DFT results

[r²SCAN with half a core hole] amorphous In-Ga-O with In:Ga = 2:1, mean spectrum of 8 random O atoms, defect-free, melt-quenched sample 7, broadened by 1 eV, energy scale aligned to the experimental peak of ZnO (remark: such values missed their lab check; a learned potential made the glass): E_onset (O K-edge, σ = 0.25 Mb) = 531.72 eV, absorption-weighted mean photon energy ⟨E⟩ at the O K edge from 528 to 548 eV = 538.61 eV, energy position of peak 1 of 2 in the O K-edge X-ray absorption near-edge structure = 533.8 eV, O K-edge photoabsorption peak location (no. 2 of 2) = 538.4 eV
[r²SCAN+rVV10] HfCp(NMe2)3 adsorbed on bare β-Mo2N(001), undissociated, 0.69 molecules/nm² (remark: this method missed its lab check; partly dissociated, with a bond stretched by over 18%; the surface is metastable, as it has a lower form): adsorbate binding energy E_b (more negative = stronger binding) = -3.89 eV